Calculated properties

## orthorhombic NiPtSi (space group Pnma, no. 62)
r2SCAN meta-GGA results
V/N: 12.7 A^3/atom